Computed values

* clean TiN(100), MoO2Cl2 adsorbed on a full inhibitor layer of iodoethane (bound by EtI → C2H5* + I*; 1.7 per nm²), less one molecule per cell,, 1.78 nm² supercell: r2SCAN+rVV10 (remark: not checked against measurements; its electronic state is in doubt; the inhibitors move aside, over an unknown barrier) molecular adsorption energy (negative if bound) -4.53 eV
* amorphous SiO₂ with 4.1×10¹⁴ OH/cm², Mo(CO)6 adsorbed on a full inhibitor layer of octylphosphonic acid (bound by OctPO3H2 + OH* → PC8H18O3* + H2O; 4.1 per nm²), 1.45 nm² supercell: rev-vdW-DF2//r2SCAN+rVV10 (remark: not checked against measurements; one patch of a glass that a learned potential made; the slab has a lower form) molecular adsorption energy (negative if bound) -0.42 eV
* bare W(110) surface, reaction C8H20NSi* → CH2* + C7H18NSi* at a full inhibitor layer of butyl(dimethylamino)dimethylsilane (bound by SiMe2(nBu)(NMe2) → SiC8H20N* + ½ H2; 2.0 per nm²), 1.48 nm² supercell: transition-state theory on rev-vdW-DF2//r2SCAN+rVV10 (remark: r2SCAN+rVV10 missed its lab check on layers' densities and losses; the products may lie far above their lowest places; with estimated vibrations) log10 of the reverse rate constant in s⁻¹ at 250 °C 3.8
* NH₂/NH-terminated a-Si₃N₄ (4.3 and 4.3 nm⁻², respectively) versus OH-terminated a-SiO₂ (4.1 nm⁻²), initial uptake of bis(acetylacetonato)dicarbonylruthenium with no inhibitor, 10 Pa precursor partial pressure: transition-state theory on optB88-vdW//r2SCAN+rVV10 (no better than guessing on published processes) (remark: r2SCAN+rVV10 missed its lab check on sticking probabilities; first steps on ideal surfaces, not a film's selectivity; one patch of a glass that a learned potential made; the limits are for a further step that takes 1 s or no time; the slab has a lower form; this approach missed its lab check on selectivity; uptake on Si3N4 may be too low; uptake on SiO2 is rough) lower limit of log10 of the uptake rate on Si₃N₄ over that on SiO₂ at 150 °C -11.7, upper estimate of the log10 relative uptake rate, Si₃N₄ versus SiO₂, at 150 °C -4.2
* bare Ru(0001), reaction HfCl4 → HfCl3* + Cl* at a full inhibitor layer of 1,3-diisopropylimidazol-2-ylidene (bound by IiPr → C9H15N2* + ½ H2; 1.9 per nm²), 1.57 nm² cell: optB88-vdW//r2SCAN+rVV10 (remark: not checked against measurements; the inhibitors move aside, over an unknown barrier) energy change of reaction from isolated reactants to adsorbed products -0.56 eV
* amorphous HfO₂ with 6.7×10¹⁴ OH/cm², reaction [C2H2N3]* + HfCl4 → Cl* + [C2H2N3]HfCl3* at a full inhibitor layer of 1,2,4-triazole (bound by triazole + OH* → C2H2N3* + H2O; 4.2 per nm²), 1.19 nm² surface unit cell, gas-phase pressure of 10 Pa: transition-state theory on optB88-vdW//r2SCAN+rVV10 (remark: not checked against measurements; from a constrained structure, not a true saddle; one patch of a glass that a learned potential made; with estimated vibrations) Arrhenius activation energy of the surface reaction starting from the adsorbed state at 250 °C 0.44 eV, log10 of the forward rate constant from the adsorbed state (s⁻¹) at 250 °C 8.9, log10 of the reverse rate constant in s⁻¹ at 250 °C 8.7, log10 of the site-normalized forward reaction rate in s⁻¹ at 250 °C, treating the reaction as irreversible 4.1
* bare Cu(111) surface, Co(CO)3(NO) adsorbed on a full inhibitor layer of aniline (bound by aniline → C6H6N* + ½ H2; 5.4 per nm²), 1.48 nm² supercell: optB88-vdW//r2SCAN+rVV10 (remark: not checked against measurements) molecular adsorption energy (negative if bound) -0.39 eV
* 4H-SiC(0001), with one H on each top Si atom, reaction Si-H* + MoF6 → Si-F* + MoHF5, 0.98 nm² cell: HSE06-D3(BJ)//r2SCAN+rVV10 (remark: r2SCAN+rVV10 missed its lab check on barriers; on the hexagonally stacked one of this polytype's two terraces) transition-state energy relative to the separated reactants 1.04 eV
* (2×1) oxygen-covered Mo(110) surface (½ ML in threefold sites), MoO2Cl2 adsorbed on a full inhibitor layer of aniline (bound by aniline → C6H6N* + ½ H2; 3.9 per nm²), less one molecule per cell,, 1.82 nm² supercell: transition-state theory on r2SCAN+rVV10 (remark: not checked against measurements; with estimated vibrations) Ea(molecular desorption, 400 °C) in the Arrhenius rate law 2.05 eV, lg(A/s⁻¹) for desorption of the undissociated molecule, T = 400 °C 17.8, log10 of the molecular desorption rate constant in s⁻¹ at 250 °C -1.9, log10 of the molecular desorption rate constant in s⁻¹ at 400 °C 2.5, log10 of the molecular desorption rate constant in s⁻¹ at 550 °C 5.3
* β-Si3N4(0001) with 6.0 OH and 6.0 NH per nm², carrying the product of O-H* + Ru(EtCp)(NC4H4) → O-Ru(EtCp)* + pyrrole, reaction Ru(EtCp)* + H2 → RuH* + EtCpH, 1.50 nm² supercell: HSE06-D3(BJ)//r2SCAN+rVV10 (remark: not checked against measurements; a spin crossing wasn't calculated; the saddle may be that of another motion; the slab has a lower form) reaction barrier from the adsorbed state 4.50 eV, transition-state energy relative to the separated reactants 3.86 eV
* wurtzite-type CoO(0001) surface with a bridging OH coverage of 5.7 nm⁻² (model of the native oxide of Co), reaction [C4H9O3P]H* + HfCl4 → [C4H9O3P]HfCl3* + HCl at a full inhibitor layer of butylphosphonic acid (bound by BuPO3H2 → PC4H10O3* + H*; 2.8 per nm²), 1.40 nm² supercell: optB88-vdW//r2SCAN+rVV10 (remark: not checked against measurements; a chelated product may be lower; this method nearly closes the oxide's gap) energy change of reaction from isolated reactants to adsorbed products -1.82 eV, overall energy change of reaction from isolated reactants to isolated products -1.29 eV
* clean RuO₂(110), HfCl4 adsorbed on a full inhibitor layer of aniline (bound by aniline → C6H6N* + H*; 1.7 per nm²), 1.18 nm² supercell: rev-vdW-DF2//r2SCAN+rVV10 (remark: not checked against measurements; its electronic state is in doubt; r2SCAN+rVV10's magnetism here may be an artefact) molecular adsorption energy (negative if bound) -2.55 eV
* amorphous Ta2O5 with 4.7 OH per nm², reaction [C4H10O3P]* + Ru(tmm)(CO)3 → [C4H10O3P]Ru(tmm)(CO)2* + CO (Ru(tmm)(CO)3 = tricarbonyl(trimethylenemethane)ruthenium) at a full inhibitor layer of butylphosphonic acid (bound by BuPO3H2 + OH* → PC4H10O3* + H2O; 4.7 per nm²), 1.27 nm² cell: ωB97M-V//r2SCAN+rVV10 (remark: not checked against measurements; one patch of a glass that a learned potential made; the slab has a lower form) energy change of reaction from isolated reactants to adsorbed products 1.77 eV